Computed values

* alpha-cristobalite SiO2 (101) surface, single silanol coverage 4.9 /nm², reaction O-VO(OiPr)2* + H → O-VO(OiPr)* + iPrOH (ligand's removal by a hydrogen atom; following O-H* + VO(OiPr)3 → O-VO(OiPr)2* + iPrOH; the grafted V is bonded to one O of the surface), 1.63 nm² cell: ωB97M-V//r2SCAN+rVV10 with a CCSD(T) cluster correction (remark: not checked against measurements) energy cost of desorbing the gaseous product from the surface 1.26 eV